At the r²SCAN+rVV10 level, the (100) surface plane of NbCrS5 (P21/m) (outermost layer S, subsurface S and S) shows a cleavage energy of 27.5 meV/Å^2 and a mean tensile surface stress (τ_11 + τ_22)/2 of 0.3 N/m.
According to HSE, antisite As on the Al sublattice in Al4Sb3As (P-43m) has an emission linewidth at room temperature for electron capture by the +1 charge state of 0.20 eV.
According to r²SCAN, the (01-11) surface of TiCrAs2 (P-3m1) (ending in Cr over 2 As) has a perpendicular relaxation of the outermost chromium atoms away from the slab's central plane of -0.38 Å.
According to r²SCAN, a dilute Co solute in NiSi2 (Fm-3m) (remark: it replaces Ni; with a chemical potential of -1.05 eV for the replaced atom) has an E_sol relative to the pure solute element of -1.63 eV.
At the HSE level, a C atom occupying an O lattice site in InSiO3 (P-31m) shows a (2−/−) thermodynamic transition level above the valence band edge of 3.27 eV and a (2−/−) thermodynamic transition level below the conduction band edge of 1.08 eV.
According to r²SCAN with HSE06 band edges, a F atom occupying a Se lattice site in Al2Ag2SeS3 (C2) (at the chemical potential limit most favorable to the defect) has a formation energy with the Fermi level at midgap of 1.63 eV.
According to HSE, a missing Sn atom in Sn2RbBr5 (I4/mcm) (remark: further charges may be stable) has a (2−/0) thermodynamic transition level above the valence band edge of 1.04 eV and a (2−/0) thermodynamic transition level below the conduction band edge of 1.99 eV.
According to r²SCAN, the (10-11) surface plane of dihafnium sulfide (Hf2S) (P63/mmc) (outermost layer HfS, subsurface Hf) has an E_vac − E_F of 4.12 eV.